First-principles data

AlBP₂, isolated sheet | revPBE+D3(BJ) (remark: doubtful: the cell and its end members may not have kept one structure) | mixing energy relative to isostructural BP and AlP sheets: 203.8 meV/atom